Simulation summary

We ran r2SCAN-D4//ωB97X-D3(BJ) on the gas-phase dissociation RuMeCl → RuMe + Cl (remark: not checked against measurements; a ground state's spin is unsure) and found that its bond dissociation energy D_0 is 3.82 eV.

We ran ωB97M-V//ωB97X-D3(BJ) on the gas-phase dissociative ionization e⁻ + FeCpCl(CO) → FeCp(CO) + Cl⁺ + 2 e⁻ (remark: not checked against measurements; a ground state's spin is unsure) and found that its thermodynamic energy threshold E_thr at 0 K is 16.43 eV.

When interstitial H in amorphous In-Zn oxide (In:Zn = 5:1) (174-atom sample no. 2) is calculated with HISS + transition-state theory with r2SCAN prefactors (remark: a learned potential made the glass; the activation energy is too high, to judge by measurements), the common logarithm of the defect's diffusion coefficient in cm² s⁻¹, charge state +1, 100 °C is -17.0, the common logarithm of the defect's diffusion coefficient in cm² s⁻¹, charge state +1, 200 °C is -13.7, the common logarithm of the defect's diffusion coefficient in cm² s⁻¹, charge state +1, 300 °C is -11.5 and the common logarithm of the defect's diffusion coefficient in cm² s⁻¹, charge state +1, 400 °C is -10.0.

We ran harmonic transition-state theory on RPBE//rev-vdW-DF2 on the reaction Cu(acac)2* → Cu(CH3C(O)CHC(CH2)O)(acac)* + H* on Al-terminated θ-CuAl2(001) precovered with 21.9 Cu per nm² (1.83 nm² cell, acac: acetylacetonate) (remark: counts from the reactant's rearranged layer; the top may be too high, as its layer is in a higher form than the reactant's; the layer is metastable; may be too fast, as any rise to the separated fragments isn't counted) and found that its log10 of the reaction probability per incident gas molecule at 300 °C is -11.5.

When O vacancy with added N near the amorphous Al2O3/amorphous InGaZnO4 interface (d_int = 0.7 Å (in a-InGaZnO4, from interface #2)) is calculated with TASK (remark: one site in one model; the glass itself may hold the carrier; the same calculation in HSE06 missed its lab check), the (+1/0) charge transition level above the VBM of amorphous InGaZnO4 is 0.95 eV and the (0/-1) charge transition level above the VBM of amorphous InGaZnO4 is 1.62 eV.

When the etch step XeF2(g) → F (on 3 Ag) + XeF (on 2 Ag) (XeF2 breaking its Xe-F bond) on bare Ag(111) (1.15 nm² cell) is calculated with rev-vdW-DF2//r2SCAN+rVV10 (remark: not checked against measurements), the reaction energy relative to the separated reactants is -1.44 eV.

We ran r²SCAN on amorphous-phase W36Si14N50 (non-spin-polarized, neighbour cutoff = sum of covalent radii + 0.45 Å) (remark: a learned potential made the glass) and found that its average N-Si distance is 1.75 angstrom, its mean Si-Si distance is 2.46 angstrom, its average N-W distance is 2.11 angstrom, its average Si-W distance is 2.83 angstrom and its mean W-W distance is 3.00 angstrom.

When the reaction O-[C3H9Si]* + Hf(MeCp)2Me2 → O-Hf(MeCp)2Me* + [C3H9Si]Me (Hf(MeCp)2Me2 = dimethylbis(methylcyclopentadienyl)hafnium) at a full inhibitor layer of (dimethylamino)trimethylsilane (bound by SiMe3(NMe2) + H* → SiC3H9* + C2H7N; 2.8 per nm²), less one molecule per cell, on OH-terminated amorphous SiO2 (4.1 OH nm⁻²) (surface cell area 1.45 nm², p = 10 Pa) is calculated with transition-state theory on HSE06-D3(BJ)//r2SCAN+rVV10 (remark: not checked against measurements; a higher saddle may lie on the way; from a constrained structure, not a true saddle; one patch of a glass that a learned potential made; the slab has a lower form; with estimated vibrations), the log10(k/s⁻¹) from the adsorbed state at 250 °C is -21.6.